crystal, space group, system, method, remark, result
La6IrCoPt2, R3, -, SG4, -, density of states within about 0.4 eV of the Fermi level 0.772 states/eV per atom
rhombohedral FrCrSe₂, "R3̄m, #166", -, HSE, -, net moment 0.75 μB/atom
tetragonal Ag₄CuIn, "P4/mmm, #123", "Au dopant on an Ag site (Au_{Ag}) (13-fold site), 1 in 16", SevenNet-l3i5 (machine-learned potential), -, substitution energy -0.21 eV
trigonal Pb₅CdS₆, "P3̄m1, #164", "neutral S vacancy defect (Vac_{S}) (site 2 of 3), 36-atom cell", r²SCAN, -, mean outward shift of the defect site's first shell of neighbours -0.089 Å; largest shift of a host atom 0.114 Å
tetragonal Cu₆MnWSe₈, "P4̄m2, #115", "As dopant on a Se site (As_{Se}) (next to 3 Cu and 1 Mn), 1 in 16", r²SCAN, -, net spin moment of the cell 5 μB; largest spin moment on one atom 3.542 μB
Nb6FeRu, Pm-3, -, r²SCAN, -, lattice constant a 5.098 Å; density 8.954 g/cm³; mean distance to the nearest neighbour 2.611 Å; mean distance from Ru to its 12 nearest neighbours 2.854 Å
MgTiIrRh, F-43m, -, rev-vdW-DF2, -, density of states within about 0.4 eV of the Fermi level 0.273 states/eV per atom
Ba2ScPd4Sn3, P-4m2, "neutral Sn vacancy (4-fold site), 30-atom cell, from the pure elements", HSE, doubtful: it includes the strain energy of another functional's geometry, defect formation energy 3.01 eV
orthorhombic Au₂SnBi, "Pmmn, #59", "(100) surface, 11.0 Å film", r²SCAN+SOC, doubtful: it includes the strain energy of another functional's geometry, surface energy 0.60 J/m2
Sn2Ge5, Cm, "As substituting for Ge (site 3 of 10), 1 in 30", GGA-PBEsol, doubtful, substitution energy 0.15 eV
BaLa2FeS5, I4/mcm, "neutral Fe vacancy, 36-atom cell, from the pure elements", r²SCAN+rVV10, -, defect formation energy 1.00 eV
orthorhombic K₅H₄F, "Immm, #71", -, r²SCAN+rVV10, -, hole mass (harmonic mean over directions) 1.724 m_e
rhombohedral Ba₂SrZn₂Ga₂, "R3̄m, #166", -, optB88-vdW, -, density of states within about 0.2 eV of the Fermi level 0.795 states/eV per atom
tetragonal Cs₂SnCl₂I₂, "I4/mmm, #139", "(100) surface, 5.5 Å film", PBEsol+D3, -, electron affinity 2.48 eV
tetragonal Y₂MnCuC, "P4/mmm, #123", "neutral antisite Cu on the Mn sublattice (Cu_{Mn}), 30-atom cell, from the pure elements", r²SCAN+rVV10, not the ground state, defect formation energy 0.26 eV
TiNbVIr, F-43m, "(110) surface, 10.9 Å film", HSE, doubtful: it includes the strain energy of another functional's geometry, surface energy 2.61 J/m2
monoclinic Au₂GaTe₃, "Cc, #9", "I dopant on a Te site (I_{Te}) (site 3 of 3), 1 in 18", optB88-vdW, doubtful: it includes the strain energy of another functional's geometry, substitution energy -0.65 eV
MnFe2Ni2, R-3m, -, MEAM (force field), -, shear modulus (Hill average) 59.44 GPa; Young's modulus (Hill average) 159.1 GPa; elastic constant C11 279.7 GPa; elastic constant C12 107.2 GPa; elastic constant C13 93.01 GPa; elastic constant C33 329.1 GPa
cubic HfZrMoZn, "F4̄3m, #216", -, r²SCAN+SOC, -, density of states within about 0.2 eV of the Fermi level 0.820 states/eV per atom; mean Fermi velocity 3.645 10⁵ m/s
trigonal TaNb₂MoC₂, "P3m1, #156", "Si dopant on a C site (Si_{C}) (next to 6 Nb), 1 in 8", r²SCAN+SOC, -, density of states within about 0.4 eV of the Fermi level 0.389 states/eV per atom
tetragonal ordered Hf₀.₅Zr₂.₅Ru₂, "P4/mmm, #123", "Pt dopant on a Ru site (Pt_{Ru}) (site 1 of 2), 25% Pt", GGA-PBEsol, -, density of states within about 0.4 eV of the Fermi level 0.704 states/eV per atom
monoclinic Ag₃Zn₃Al₂, "C2/m, #12", "(010) surface, 4.6 Å film", r²SCAN, -, mean distance to the nearest neighbour 2.702 Å; distance between the film's outermost nuclei 2.652 Å; shortest distance between two atoms 2.631 Å
tetragonal SrMnSb₂, "P4/nmm, #129", "(100) surface, 4.4 Å film", BLYP, not the ground state; doubtful: it includes the strain energy of another functional's geometry, surface energy 0.33 J/m2
rhombohedral LaIrAl₂, "R3m, #160", "(112̄0) surface, 10.9 Å film", DFT-LDA, doubtful: it includes the strain energy of another functional's geometry, surface energy 1.42 J/m2